When Na2AcYTe4 in P2/m is calculated with rVV10, the directionally averaged hole effective mass (harmonic mean) is 0.394 m_e.
We ran mBEEF on RbKTl₂Br₄ in P2/m, no. 10 (remark: doubtful) and found that its directionally averaged hole effective mass (harmonic mean) is 1.388 m_e.
We ran AM05 on Zr₃TiSe₈ in Cm, no. 8 (remark: doubtful: the gap is so narrow that the bands may be inverted) and found that its directionally averaged hole effective mass (harmonic mean) is 0.245 m_e.
When Li₂MgZnAs₂ in P-4m2, no. 115 is calculated with LMBJ, the directionally averaged hole effective mass (harmonic mean) is 0.400 m_e.
When CdBeSe₂ in I-42d, no. 122 is calculated with DFT (r2SCAN), the directionally averaged hole effective mass (harmonic mean) is 0.414 m_e, the VRH shear modulus G is 29.63 GPa, the Young's modulus (Voigt–Reuss–Hill average) is 77.08 GPa, the elastic constant C11 is 97.14 GPa and the elastic constant C12 is 52.46 GPa.
We ran r2SCAN+D3(BJ) on H₂GaCl₅ in P1, no. 1 (remark: doubtful) and found that its directionally averaged hole effective mass (harmonic mean) is 2.489 m_e.
We ran MS0 on RbAgS in P-6m2, no. 187 and found that its directionally averaged hole effective mass (harmonic mean) is 0.375 m_e.
We ran DFT (PBEsol) on CuNO₃ in R-3c, no. 167 and found that its directionally averaged hole effective mass (harmonic mean) is 1.984 m_e, its VRH shear modulus G is 19.18 GPa, its Young's modulus (Voigt–Reuss–Hill average) is 53.31 GPa, its elastic constant C11 is 132.3 GPa and its elastic constant C12 is 87.73 GPa.
We ran DFT (PBEsol) on Cu2MnGeS4 in I-4 (remark: doubtful) and found that its directionally averaged hole effective mass (harmonic mean) is 0.696 m_e.
When Ba₂SbAsO₆ in Fm-3m, no. 225 is calculated with DFT (PBEsol) (remark: doubtful), the directionally averaged hole effective mass (harmonic mean) is 0.572 m_e.
We ran DFT (r2SCAN) on GaAl₂NP₂ in Imm2, no. 44 and found that its directionally averaged hole effective mass (harmonic mean) is 0.522 m_e.
When MgHg₂Zn₂Te₅ in R3m, no. 160 is calculated with r2SCAN+D3(BJ), the directionally averaged hole effective mass (harmonic mean) is 0.163 m_e.